First-principles data

Task: estimate the rev-vdW-DF2 result for orthorhombic Br2F2Si [Fdd2, no. 43].
Answer: net magnetization 0.00 μ_B/atom